First-principles data

1. trigonal RaFeO3 [P-3m1], element: Fe: r2SCAN meta-GGA ⁵⁷Fe Δδ_IS (max − min over sites) 0.59 mm/s, ⁵⁷Fe quadrupole splitting 0.46 mm/s